formula & method & remark & result & measured \\
\hline
LaZn5 contact on Ge(100) & r2SCAN with HSE06 band edges & this method failed its lab check & electron barrier 0.41 eV; hole barrier 0.25 eV & - \\
film of In(101) on ZnO(10−10) & r2SCAN+rVV10 with HSE06 band edges & - & electron barrier -0.12 eV & In on ZnO: Schottky barrier for electrons 0.3 eV (300 K, n-type, highest reported value) \\
Zr3Si(100) on TiO2(112) (I4_1/amd) & r2SCAN+rVV10 with HSE06 band edges & this method failed a lab check: a barrier's change between two metals on one substrate & electron barrier 0.18 eV; hole barrier 3.41 eV & - \\
film of Cu(111) on corundum-type In2O3(01−12) & r2SCAN+rVV10 with HSE06 band edges & - & electron barrier -0.03 eV & - \\
Pb(111) on La2SiO5(100) (X1 oxyorthosilicate structure) & r2SCAN+rVV10 with HSE06 band edges & - & electron barrier 2.83 eV & - \\
Au(111) on LiGaO2(010) (β-NaFeO2 structure) & r2SCAN+rVV10 with HSE06 band edges & - & electron barrier 2.28 eV & - \\
LaPb3 contact on AlN(10-10) & r2SCAN with HSE06 band edges & this method failed its lab check & electron barrier 2.40 eV; hole barrier 3.21 eV & - \\
Hf2Pd contact on β-Ga2O3(010) & r2SCAN with HSE06 band edges & this method failed its lab check & electron barrier -0.03 eV; hole barrier 4.22 eV & - \\
TiB contact on InGaP2(001) & r2SCAN with HSE06 band edges & this method failed its lab check & electron barrier 0.68 eV; hole barrier 1.06 eV & - \\
Er3Si5 contact on Si(100), with H segregated at the interface & r2SCAN with HSE06 band edges & this method failed its lab check; 4f levels left out & electron barrier 0.19 eV; hole barrier 0.93 eV & - \\
ErAs on Si(110) & r2SCAN with HSE06 band edges & this method failed its lab check; 4f levels left out & electron barrier 0.44 eV; hole barrier 0.68 eV & - \\
Nb5Si3 contact on ZnO(0001) & r2SCAN with HSE06 band edges & this method failed its lab check & electron barrier -0.77 eV; hole barrier 3.27 eV & - \\
IrO2(101) on PdSe(110) & r2SCAN+rVV10 with HSE06 band edges & this method failed a lab check: a barrier's change between two metals on one substrate & electron barrier 0.15 eV; hole barrier 0.75 eV & - \\
NbAu2(11-20) on HfSiO4(101) & r2SCAN+rVV10 with HSE06 band edges & this method failed a lab check: a barrier's change between two metals on one substrate & electron barrier 3.55 eV; hole barrier 3.74 eV & - \\
amorphous Ti0.9Ta0.1O1.76N0.2/4H-SiC interface & r2SCAN with hybrid band edges & a learned potential made the glass; this method failed a lab check: barrier for electrons & electron barrier -0.498 eV & - \\
Ti5Ge3 on Ge(001) & r2SCAN with HSE06 band edges & - & electron barrier 0.57 eV; hole barrier 0.08 eV & - \\
Co contact on AlSb(110) & r2SCAN with HSE06 band edges & this method failed a lab check: a barrier's change between two contacts on one III–V crystal; this method failed a lab check: a barrier's change between two nitrides or other such compounds on Si or Ge & electron barrier 0.94 eV; hole barrier 0.63 eV & - \\
ZrS(001) on Y2O3(110) & r2SCAN+rVV10 with HSE06 band edges & this method failed a lab check: a barrier's change between two metals on one substrate & electron barrier 1.94 eV; hole barrier 3.74 eV & - \\
HfB2 contact on AlGaN2(10-10) & r2SCAN with HSE06 band edges & this method failed its lab check & electron barrier 1.33 eV; hole barrier 2.86 eV & - \\
AuSn(10-11) on CdCN2(11-20) & r2SCAN+rVV10 with HSE06 band edges & this method failed a lab check: a barrier's change between two metals on one substrate & electron barrier 1.98 eV; hole barrier 1.62 eV & - \\
TiRu contact on InGaAs2(001) & r2SCAN with HSE06 band edges & this method failed its lab check & electron barrier -0.23 eV; hole barrier 0.75 eV & - \\
Ti5Si4(001) on K2PdCl4(001) & r2SCAN+rVV10 with HSE06 band edges & this method failed a lab check: a barrier's change between two metals on one substrate & electron barrier 0.33 eV; hole barrier 2.72 eV & - \\
Mg(0001) on V2Se9(110) & r2SCAN+rVV10 with HSE06 band edges & this method failed a lab check: a barrier's change between two metals on one substrate & electron barrier 0.56 eV; hole barrier 0.97 eV & - \\
Ni2B(101) on HfSe2(0001) & r2SCAN+rVV10 with HSE06 band edges & this method failed a lab check: a barrier's change between two metals on one substrate & electron barrier 0.20 eV; hole barrier 0.80 eV & - \\
ScNi2 contact on GaN(0001) & r2SCAN with HSE06 band edges & this method failed its lab check & electron barrier -0.35 eV; hole barrier 3.50 eV & - \\
amorphous Ta0.9Sm0.1O2.4/GaN interface & r2SCAN with hybrid band edges & a learned potential made the glass; this method failed a lab check: barrier for electrons; 4f levels left out & electron barrier 1.222 eV & - \\
film of Mo(110) on YTaO4(010) & r2SCAN+rVV10 with HSE06 band edges & - & electron barrier 0.86 eV & - \\
PdTe contact on Ge(100) & r2SCAN with HSE06 band edges & this method failed its lab check & electron barrier 0.65 eV; hole barrier 0.00 eV & - \\
NiSi2 contact on Si(111), with Zn segregated at the interface & r2SCAN with HSE06 band edges & this method failed its lab check & electron barrier 0.71 eV; hole barrier 0.41 eV & - \\
Zr2Si on diamond(001) & r2SCAN with HSE06 band edges & this method failed its lab check & electron barrier 3.97 eV; hole barrier 1.33 eV & - \\
film of Sn(100) on ThO2(111) & r2SCAN+rVV10 with HSE06 band edges & - & electron barrier 2.37 eV & - \\
Fm-3m Co(111) on C2/m In2Ge2O7(010) & r2SCAN+rVV10 with HSE06 band edges & this method failed a lab check: a barrier's change between two metals on one substrate & electron barrier 0.45 eV; hole barrier 3.43 eV & - \\